{"formula": "reaction Ir(C2H4)(Cp)* → Ir(Cp)* + C2H4* on Ir(100)", "xc": "harmonic transition-state theory on rev-vdW-DF2", "remark": "this method missed its lab check on barriers; close to its periodic image, so may depend on the cell's size", "log10 of the reverse reaction rate per site in s⁻¹ at unit coverages and 300 °C": 0.7}
{"formula": "the reaction (Cp)* → cyclo[CCHCHCHCH]* + H* on Ni-terminated δ-Ni2Si(100) (axes b < a < c) precovered with 15.3 Si per nm²", "case": "1.05 nm² cell", "xc": "harmonic transition-state theory on RPBE//rev-vdW-DF2", "remark": "the barrier may be too high, as the path starts above the reactants' lowest state", "log10 of the reverse reaction rate per site in s⁻¹ at unit coverages and 300 °C": 0.8}
{"formula": "surface reaction SiH2I2(ads) → SiHI2(ads) + H(ads) on CoSi(100) (Co/Si termination, Co precoverage 20.5 nm⁻²)", "case": "cell cross-section 1.17 nm^2", "xc": "harmonic transition-state theory on optB88-vdW//rev-vdW-DF2", "remark": "the same calculation in rev-vdW-DF2 missed its lab check on clean surfaces' barriers; an adsorbed state may be short-lived; the saddle is mainly another motion than the bond's breaking; further bonds break past the saddle", "log10 of the reverse reaction rate per site in s⁻¹ at unit coverages and 300 °C": -1.5}
{"formula": "decomposition of adsorbed Hf(NH3)Br3 to adsorbed HfBr3 and adsorbed NH3 on Hf/N-terminated HfN(100)", "xc": "harmonic transition-state theory on rev-vdW-DF2", "remark": "this method missed its lab check on barriers; a lower minimum than the products' lies just after the saddle", "log10 of the reverse reaction rate per site in s⁻¹ at unit coverages and 300 °C": 7.1}
{"formula": "reaction AlH(CH3)2* → AlH(CH3)* + CH3* on Al-terminated RuAl(100) precovered with 3.1 (Cp) per nm²", "case": "cell cross-section 1.61 nm^2", "xc": "harmonic transition-state theory on optB88-vdW//rev-vdW-DF2", "remark": "the same calculation in rev-vdW-DF2 missed its lab check on clean surfaces' barriers; no saddle, and the path may rise further", "log10 of the reverse reaction rate per site in s⁻¹ at unit coverages and 300 °C": 7.4}
{"formula": "dissociation of adsorbed BH2OC(CH3)(CHC(CH3)(O)) into acac* and BH2* on Rh(100)", "case": "acac: acetylacetonate", "xc": "harmonic transition-state theory on r2SCAN+rVV10//rev-vdW-DF2", "remark": "the same calculation in rev-vdW-DF2 missed its lab check on barriers; further bonds break past the saddle", "log10 of the reverse reaction rate per site in s⁻¹ at unit coverages and 300 °C": -0.9, "log10 γ at 300 °C, γ = reaction probability per gas-surface collision": 0.0}
{"formula": "Al(acac)Cl2* → AlCl2* + acac* (acac = acetylacetonate) over the Al termination of NiAl(100)", "case": "acac: acetylacetonate", "xc": "harmonic transition-state theory on RPBE//rev-vdW-DF2", "remark": "DFT didn't follow the whole path", "log10 of the reverse reaction rate per site in s⁻¹ at unit coverages and 300 °C": 10.6, "log10 γ at 300 °C, γ = reaction probability per gas-surface collision": 0.0}
{"formula": "surface reaction HCOOH_ads → CHOH_ads + O_ads on Mo(110) with 2.7 × 10¹⁴ cm⁻² of preadsorbed CH2CHCH2", "case": "cell cross-section 1.12 nm^2", "xc": "harmonic transition-state theory on rev-vdW-DF2", "remark": "this method missed its lab check on clean surfaces' barriers; an adsorbed state may be short-lived", "log10 of the reverse reaction rate per site in s⁻¹ at unit coverages and 300 °C": -1.9}
{"formula": "SiH4* → SiH3* + H* on Ni/Si-terminated NiSi(111) with 8.6 preadsorbed CO per nm²", "case": "cell cross-section 1.16 nm^2", "xc": "harmonic transition-state theory on RPBE//rev-vdW-DF2", "remark": "the surface itself rearranges; the layer rearranges into a higher form than its reference, and a lower one may exist; the barrier may be too low, as DFT didn't follow the whole path", "log10 of the reverse reaction rate per site in s⁻¹ at unit coverages and 300 °C": -5.4, "decadic logarithm of the reactive sticking coefficient at 300 °C in the absence of blocking by the layer": -19.9}
{"formula": "reaction Zn(iPr-amd)(C2H5)* → Zn(iPr-amd)* + C2H5* on Cu(111)", "case": "iPr-amd: N,N'-diisopropylacetamidinate", "xc": "harmonic transition-state theory on RPBE//rev-vdW-DF2", "log10 of the reverse reaction rate per site in s⁻¹ at unit coverages and 300 °C": -0.4, "log10 γ at 300 °C, γ = reaction probability per gas-surface collision": -20.7}
{"formula": "surface reaction HCHO_ads → HCO_ads + H_ads on Ru(0001) with 5.9 × 10¹⁴ cm⁻² of preadsorbed C2H5", "case": "cell cross-section 1.02 nm^2", "xc": "harmonic transition-state theory on optB88-vdW//rev-vdW-DF2", "remark": "the same calculation in rev-vdW-DF2 missed its lab check on clean surfaces' barriers; the layer rearranges into a higher form than its reference, and a lower one may exist; an adsorbed state may be short-lived", "log10 of the reverse reaction rate per site in s⁻¹ at unit coverages and 300 °C": 9.0}
{"formula": "the reaction MoH2Cp2* → MoHCp2* + H* on Si-terminated Mo5Si3(110)", "xc": "harmonic transition-state theory on RPBE//rev-vdW-DF2", "log10 of the reverse reaction rate per site in s⁻¹ at unit coverages and 300 °C": 6.2, "log10 γ at 300 °C, γ = reaction probability per gas-surface collision": -6.1}
{"formula": "the reaction HCN* → CH* + N* on Al/Co-terminated CoAl(110) precovered with 14.3 Al per nm²", "case": "0.91 nm² cell", "xc": "harmonic transition-state theory on optB88-vdW//rev-vdW-DF2", "remark": "the same calculation in rev-vdW-DF2 missed its lab check on clean surfaces' barriers; the surface itself rearranges", "log10 of the reverse reaction rate per site in s⁻¹ at unit coverages and 300 °C": -10.0}
{"formula": "the reaction SiH3CH3* → SiH2CH3* + H* on Si-terminated CoSi2(111) precovered with 2.7 Me-amd per nm²", "case": "1.49 nm² cell, Me-amd: N,N'-dimethylacetamidinate", "xc": "harmonic transition-state theory on r2SCAN+rVV10//rev-vdW-DF2", "remark": "the same calculation in rev-vdW-DF2 missed its lab check on clean surfaces' barriers; an adsorbed state may be short-lived; the layer rearranges into a lower form than its reference; the layer has a lower arrangement that the search missed; counts from the reactant's rearranged layer; the top may be too high, as its layer is in a higher form than the reactant's", "log10 of the reverse reaction rate per site in s⁻¹ at unit coverages and 300 °C": -0.6}
{"formula": "surface dissociation step CNH2* + * → CNH* + H* on Si/Ti-terminated Ti5Si3(0001)", "xc": "harmonic transition-state theory on r2SCAN+rVV10//rev-vdW-DF2", "remark": "the same calculation in rev-vdW-DF2 missed its lab check on barriers; run without spin, with rev-vdW-DF2's change with spin added; the program warned about an electronic state; an adsorbed atom has sunk below the surface; the barrier may be too low, as DFT didn't follow the whole path", "log10 of the reverse reaction rate per site in s⁻¹ at unit coverages and 300 °C": -9.5}
{"formula": "reaction Cu(CH3CH(CH2)CH3)* → Cu* + CH3CH(CH2)CH3* on Al/Cu-terminated θ-CuAl2(101)", "xc": "harmonic transition-state theory on rev-vdW-DF2", "remark": "this method missed its lab check on barriers; the surface itself rearranges; only an estimate, as no saddle converged", "log10 of the reverse reaction rate per site in s⁻¹ at unit coverages and 300 °C": 10.1}
{"formula": "reaction SiN(CH3)2* → N(CH3)2* + Si* on Ru/Si-terminated CsCl-type RuSi(110) precovered with 6.2 C per nm²", "case": "cell cross-section 0.97 nm^2", "xc": "harmonic transition-state theory on rev-vdW-DF2", "remark": "this method missed its lab check on clean surfaces' barriers; the surface itself rearranges; the saddle has no imaginary mode on a rigid slab; the layer rearranges into a higher form than its reference, and a lower one may exist; may include a further rebuilding of the surface; the barrier may be too low, as DFT didn't follow the whole path; the saddle is mainly another motion than the bond's breaking", "log10 of the reverse reaction rate per site in s⁻¹ at unit coverages and 300 °C": -1.2}
{"formula": "the reaction AlH2(acac)* → AlH(acac)* + H* on Co(0001)", "case": "acac: acetylacetonate", "xc": "harmonic transition-state theory on r2SCAN+rVV10//rev-vdW-DF2", "remark": "the same calculation in rev-vdW-DF2 missed its lab check on barriers", "log10 of the reverse reaction rate per site in s⁻¹ at unit coverages and 300 °C": 2.5, "log10 γ at 300 °C, γ = reaction probability per gas-surface collision": 0.0}
{"formula": "the reaction SiH3SiH2SiH2* → SiH3SiH2* + SiH2* on Mo/Si-terminated tetragonal MoSi2(110)", "xc": "harmonic transition-state theory on rev-vdW-DF2", "remark": "this method missed its lab check on barriers; an adsorbate has partly split", "log10 of the reverse reaction rate per site in s⁻¹ at unit coverages and 300 °C": 7.9}
{"formula": "Si3H8* → SiH3SiHSiH3* + H* on Si-terminated tetragonal WSi2(112) with 9.6 preadsorbed Si atoms/nm²", "case": "cell cross-section 1.24 nm^2", "xc": "harmonic transition-state theory on optB88-vdW//rev-vdW-DF2", "remark": "the same calculation in rev-vdW-DF2 missed its lab check on clean surfaces' barriers; the surface itself rearranges", "log10 of the reverse reaction rate per site in s⁻¹ at unit coverages and 300 °C": 3.8}
{"formula": "Si3H8* → SiH3SiH2SiH2* + H* on I-precovered, Si-terminated NbSi2(10-12) (5.2 I/nm²)", "case": "cell cross-section 1.53 nm^2", "xc": "harmonic transition-state theory on optB88-vdW//rev-vdW-DF2", "remark": "the same calculation in rev-vdW-DF2 missed its lab check on clean surfaces' barriers; the layer rearranges into a higher form than its reference, and a lower one may exist; the surface itself rearranges; no saddle, as the path falls straight to the products", "log10 of the reverse reaction rate per site in s⁻¹ at unit coverages and 300 °C": 5.9}
{"formula": "*Ni(PF3)2 → *Ni(PF3) + *PF3 on the Al-terminated (10-11) facet of Ni2Al3", "xc": "harmonic transition-state theory on rev-vdW-DF2", "remark": "this method missed its lab check on barriers; an adsorbate has partly split", "log10 of the reverse reaction rate per site in s⁻¹ at unit coverages and 300 °C": -0.7}
{"formula": "dissociation of adsorbed SiHCl3 into adsorbed SiHCl2 and adsorbed Cl on the Si-terminated (011) surface of PtSi (b < a < c setting) precovered with 15.8 Si per nm²", "case": "cell cross-section 1.58 nm^2", "xc": "harmonic transition-state theory on rev-vdW-DF2", "remark": "this method missed its lab check on clean surfaces' barriers; the surface itself rearranges; the layer rearranges into a lower form than its reference; the layer rearranges into a higher form than its reference, and a lower one may exist; the search may have missed a lower arrangement of the layer; the saddle is mainly another motion than the bond's breaking", "log10 of the reverse reaction rate per site in s⁻¹ at unit coverages and 300 °C": -2.0}
{"formula": "surface reaction Al(CH3)3(ads) + WOF4(ads) → Al(CH3)3F(ads) + WOF3(ads) on W(110)", "xc": "harmonic transition-state theory on RPBE//rev-vdW-DF2", "remark": "a pose with a barely broken bond is lower; further bonds break past the saddle", "log10 of the reverse reaction rate per site in s⁻¹ at unit coverages and 300 °C": 2.9}